DFT results

* Pb₅Cu (P4/mmm, tetragonal): HSE calculated band gap 0.00 eV